DFT results

DFT-PBE run on B1 CaS, at 4 GPa finished: hole mass (harmonic mean over directions) = 0.484 m_e, shear modulus (Hill average) = 45.01 GPa, Young's modulus (Hill average) = 112.0 GPa, elastic constant C11 = 163.2 GPa, elastic constant C12 = 28.08 GPa
DFT-PBEsol run on Cu₂Ru [I4/mmm], with the lattice vectors of RuAl₂ finished: mean distance to the nearest neighbour = 2.589 Å, mean distance from the Cu site to its 14 nearest neighbours = 2.784 Å